First-principles data

According to PET-OMat-S (machine-learned potential), MnWC2 in Amm2, no. 38 has a formation energy of 0.66 eV/atom. According to GGA-PBE, BaPO3 in P2_1/c, no. 14 (remark: doubtful: it includes the strain energy of another functional's geometry) has a formation energy of -2.67 eV/atom. At the SevenNet-0 (machine-learned potential) level, CoPtAsI in P3m1, no. 156 shows a formation energy of -0.03 eV/atom. According to GGA-PBEsol, Hf2Co12P7 in P-6 (spins ferromagnetic) has a formation energy of -0.89 eV/atom. At the PBEsol+D3(BJ) level, In4PSb3 in Pmm2 (remark: doubtful: it includes the strain energy of another functional's geometry) shows a formation energy of -0.01 eV/atom. According to WC, KNi2PBr in I4mm, no. 107 has a formation energy of -0.51 eV/atom. At the GGA-PBE level, Ag2AuBi in F-43m, no. 216 shows a formation energy of 0.09 eV/atom. According to GGA-PBEsol, RuNiCuAl3 in Amm2, no. 38 has a formation energy of -0.55 eV/atom.